We ran EAM (force field) on Ni3Ag2Cu2 [C2/m] and found that its lowest q = 0 optical phonon frequency ν_opt (minus sign if imaginary) is 73.10 cm^-1.
When OsAl2B2 [P4/mbm] is calculated with SevenNet-0 (machine-learned potential), the lowest q = 0 optical phonon frequency ν_opt (minus sign if imaginary) is 100.1 cm^-1.
We ran PET-MAD-S 1.6 (machine-learned potential) on Ag4 Al3 Ca2 Mg1 [#115] and found that its lowest q = 0 optical phonon frequency ν_opt (minus sign if imaginary) is 51.81 cm^-1.
We ran PET-OMat-S (machine-learned potential) on Cu1 Rh8 [#139] and found that its lowest q = 0 optical phonon frequency ν_opt (minus sign if imaginary) is 134.0 cm^-1.
When Ca2 O6 Ru1 Y1 [#12] is calculated with SevenNet-0 (machine-learned potential) (remark: not the ground state), the lowest q = 0 optical phonon frequency ν_opt (minus sign if imaginary) is 68.93 cm^-1.
When Co1 Hf1 Si2 Ta1 [#119] is calculated with SevenNet-0 (machine-learned potential), the lowest q = 0 optical phonon frequency ν_opt (minus sign if imaginary) is 84.27 cm^-1.
We ran PBEsol on B6Sb [R-3m] and found that its lowest q = 0 optical phonon frequency ν_opt (minus sign if imaginary) is 157.6 cm^-1, its ε∞ (isotropic average) is 8.554, its directionally averaged long-wavelength refractive index is 2.925 and its birefringence Δn (ne − no) is 0.102.
When Hf2 O8 Pb1 Zr1 [#111] is calculated with PET-OMat-S (machine-learned potential), the lowest q = 0 optical phonon frequency ν_opt (minus sign if imaginary) is -101.7 cm^-1.